First-principles data

r²SCAN + Landauer transport run on Ta segregated to the Σ3 (112)[1-10] coherent twin STGB in body-centred cubic W, substituting for W, 1.36 solute atoms per nm² (remark: this method missed its lab check on pure metals' clean boundaries; the solute hardly binds there; the solute's site lies off the boundary plane; may not be converged) finished: ΔRA relative to the clean boundary = 0.035 fΩ m², specific resistance = 1.03 fΩ m², R̄ = 46.3 %, ballistic Landauer conductance per unit area = 0.4498 ×10¹⁵ S/m²